Within r2SCAN, GaInAgZr [Pmmm, No. 47] is found to have an electronic density of states at the Fermi level N(EF) of 0.31 per eV per atom.